Calculated properties

## LiTaTeO$_6$ (R3)
r2SCAN+rVV10 results
net magnetic moment: 0.00 μB/atom

## lanthanum ditelluride (Pma2)
r2SCAN+rVV10 results
net magnetic moment: 0.00 μB/atom

## CsNbSBr$_4$ (C2)
r2SCAN results
net magnetic moment: 0.00 μB/atom

## Ba$_3$AsP$_2$ (P$\bar{6}$2m)
r2SCAN+rVV10 results
net magnetic moment: 0.00 μB/atom

## AgZn2GaS4 (Pmn21)
r2SCAN results
net magnetic moment: 0.00 μB/atom

## Zr$_3$SnO$_8$ (P$\bar{4}$3m)
HSE06 results
net magnetic moment: 0.00 μB/atom

## Sr$_2$VO$_4$ (Fd$\bar{3}$m)
HSE06 results
remark: the magnetic order is undecided
net magnetic moment: 0.00 μB/atom

## MnGa$_4$ (Im$\bar{3}$m)
r2SCAN results
net magnetic moment: 0.00 μB/atom

## CaCuInTe$_3$ (Cm)
r2SCAN+rVV10 results
net magnetic moment: 0.00 μB/atom

## Zn2Sn2AsP3 (C2)
r2SCANh results
net magnetic moment: 0.00 μB/atom

## Hf2Pt3Zn (P4mm)
r2SCAN results
net magnetic moment: 0.00 μB/atom

## Ni$_3$AlO$_6$ (P2$_1$/m)
r2SCAN results
net magnetic moment: 0.00 μB/atom

## Tl$_4$Ca$_3$O$_9$ (Cm)
r2SCAN0 results
net magnetic moment: 0.00 μB/atom

## Sc$_2$CdC (P6$_3$/mmc)
r2SCAN results
remark: the magnetic order is undecided
net magnetic moment: 0.18 μB/atom

## Sc$_4$SbTe$_3$ (I4/mmm)
r2SCAN results
net magnetic moment: 0.00 μB/atom

## Ba$_2$SrWO$_6$ (C2/m)
r2SCAN results
net magnetic moment: 0.00 μB/atom